DFT results

According to HSE06 with spin–orbit coupling, mobile holes (h⁺) in rhombohedral InSbTe2 in R3m, No. 160 has a thermoelectric power (TEP) at 300 K with doping of 1e+19 per cubic centimetre of 9 μV K⁻¹.

At the r2SCAN meta-GGA level, tetragonal Pb3Sr5F in I4/mcm, No. 140 shows a computed band-gap energy (incl. SOC) of 0.00 eV.